r²SCAN gives an O atom (bonded to 2 In and 2 Zn; 3.37 Å from the defect) at an O vacancy holding two H (charge +2; as one H on metal and a hydroxyl; the missing O was bonded to 1 In, 1 Ga and 1 Zn; nearest metals Ga at 1.6 Å, Zn at 2.0 Å, Zn at 3.0 Å, In at 3.0 Å and In at 3.6 Å) in a-InGaZnO$_4$ (low density, 5.24 g/cc) (remark: not checked against measurements; a learned potential made the glass; without the cell's charged background, about 0.2 eV higher per unit of positive charge; with the core hole its sign may differ) an initial-state O 1s binding energy relative to the average for oxygen in the defect-free film of -0.28 eV and a ΔE$_B$(O 1s, initial state) with respect to the same site in the defect-free cell of 0.04 eV.